Simulation summary

Compound; System; Functional; Remark; Result
a free-standing (-101) film of 6 cation layers cut from monoclinic (P21/c) ZrO2; bare; r²SCAN+rVV10; "the same calculation in HSE06 missed its lab check; the k-mesh can miss a band edge"; ionisation energy (from the bulk band edge, mean of both faces) 6.77 eV
free-standing (101) slab of tetragonal (P42/nmc) HfO2 with 5 cation layers; indexed with a = 3.6 Å, b = 3.6 Å, c = 5.2 Å, coverage of 3 H2O per 45 Å² on each surface; r²SCAN+rVV10; "not checked against measurements; it may have no barrier to the lower form; sensitive to the arrangement of H; only metastable; the k-mesh can miss a band edge"; "ionisation energy (mean of both faces) 6.46 eV; electron affinity (mean of both faces) 1.06 eV; theoretical band gap (counting any surface states) 5.4 eV"
free-standing (-101) slab of monoclinic (P21/c) Hf0.5Zr0.5O2 with 8 cation layers; strained +3% along both in-plane axes, Hf and Zr on alternating atomic planes, nothing adsorbed; one-shot HSE06 on r²SCAN+rVV10 orbitals and geometries; "this method missed its lab check; the k-mesh can miss a band edge"; ionisation energy (from the bulk band edge, mean of both faces) 7.27 eV
a free-standing (110) film of 4 cation layers cut from rutile (P42/mnm) TiO2; 2×1 cell, with 4 H2O taken up on each face per 38 Å² cell; one-shot HSE06 on r²SCAN+rVV10 orbitals and geometries; "not checked against measurements; some molecules are loosely bound and turn easily; sensitive to the arrangement of H; the k-mesh can miss a band edge"; ionisation energy (mean of both faces) 7.28 eV
a free-standing (0001) film of 8 cation layers cut from α (corundum, R-3c) Al2O3; indexed on a 4.8 × 4.8 × 13.0 Å cell, with 1 × (O replaced by NH) on each face per 20 Å² cell; one-shot HSE06 on r²SCAN+rVV10 orbitals and geometries; "this method missed its lab check; sensitive to the arrangement of H; the k-mesh can miss a band edge"; ionisation energy (from the bulk band edge, mean of both faces) 7.17 eV